Computed values

When Sn₃W₂O₉ in P1̄ (element: O) is calculated with HSE06, with a core hole, the maximum O 1s XPS binding-energy difference ΔBE between sites (HSE06) is 0.66 eV.